{"formula": "Sb2Se2Te", "sg": "R-3m", "case": "Sn atom occupying a Sb lattice site (Sn_{Sb}), +3% biaxial strain in the (0001) plane (indexed on the ordered cell), 1 in 14", "xc": "PBE+D3(BJ)", "remark": "doubtful", "energy of substitution [eV]": -0.26}
{"formula": "high-temperature tetragonal niobium oxide phosphate", "case": "As atom occupying a P lattice site (As_{P}), 1-in-4 replacement", "xc": "PBE", "remark": "doubtful: it includes the strain energy of another functional's geometry", "energy of substitution [eV]": 4.02}
{"formula": "Sb4Se3Te3", "case": "P substituting for Te (site 3 of 3) in a sheet, 1 in 6", "xc": "LDA", "remark": "doubtful", "energy of substitution [eV]": 1.25}
{"formula": "TiTaSi4", "sg": "C2", "case": "Mo atom occupying a Ti lattice site (Mo_{Ti}), 1-in-5 replacement", "xc": "LDA", "remark": "doubtful: it includes the strain energy of another functional's geometry", "energy of substitution [eV]": 1.46}
{"formula": "InGa5P6", "sg": "P3m1", "case": "Cd substituting for Ga (site 3 of 5), 1 in 15", "xc": "r²SCAN", "energy of substitution [eV]": 1.40}
{"formula": "potassium metal", "sg": "Im-3m", "case": "substitutional Rb, 1 out of 32", "xc": "MACE-MPA-0 (machine-learned potential)", "energy of substitution [eV]": 0.01}
{"formula": "CaPd2Ge2", "sg": "I4/mmm", "case": "Bi substituting for Ge, under -1.5% of biaxial strain in the (001) plane (on the ordered crystal's own axes), 1 in 10", "xc": "PET-OMat-S (machine-learned potential)", "energy of substitution [eV]": 0.86}
{"formula": "ordered Sn0.2Ge0.8Se0.2Te0.8", "sg": "Cm", "case": "I atom occupying a Te lattice site (I_{Te}) (site 4 of 4), 1-in-12 replacement", "xc": "LDA", "remark": "doubtful: it includes the strain energy of another functional's geometry", "energy of substitution [eV]": 0.05}
{"formula": "Hf2ZrTa3N6", "sg": "P3m1", "case": "P substituting for N (site 6 of 6), 1 in 24", "xc": "SevenNet-l3i5 (machine-learned potential)", "energy of substitution [eV]": 2.17}
{"formula": "SnGe2Sb2Te6", "sg": "Cm", "case": "Bi atom occupying a Ge lattice site (Bi_{Ge}) (site 1 of 2), 1-in-6 replacement", "xc": "PET-MAD-S 1.6 (machine-learned potential)", "remark": "doubtful: it includes the strain energy of another functional's geometry", "energy of substitution [eV]": -0.16}
{"formula": "hexagonal GeSb4Te7", "sg": "P-3m1", "case": "Br substituting for Te (site 3 of 4), 1 in 21", "xc": "LDA", "energy of substitution [eV]": -0.44}
{"formula": "magnesium silicon nitride (MgSiN2)", "sg": "R-3m", "case": "In atom occupying a Mg lattice site (In_{Mg}), 1-in-7 replacement", "xc": "PET-OMat-S (machine-learned potential)", "energy of substitution [eV]": 4.91}
{"formula": "tungsten disulphide (WS2)", "case": "Br atom occupying a S lattice site (Br_{S}) in a sheet, 1-in-24 replacement", "xc": "PBE", "remark": "doubtful", "energy of substitution [eV]": 2.09}
{"formula": "Tl", "sg": "P63/mmc", "case": "In substituting for Tl, under -1% of biaxial strain in the (0001) plane, 1 in 36", "xc": "PBE", "energy of substitution [eV]": 0.04}
{"formula": "GeSi2N4", "sg": "P21/m", "case": "C substituting for N (site 2 of 4), 1 in 16", "xc": "LDA", "energy of substitution [eV]": 4.28}
{"formula": "MnHfO3", "sg": "R3c", "case": "In atom occupying a Mn lattice site (In_{Mn}), 1-in-8 replacement", "xc": "r²SCAN+rVV10", "remark": "doubtful: it includes the strain energy of another functional's geometry", "energy of substitution [eV]": 2.55}